PBEsol gives tetragonal Sr3STe2 (I4/mmm, No. 139) a lowest optical phonon frequency at Γ (imaginary shown as negative) of 43.19 cm⁻¹.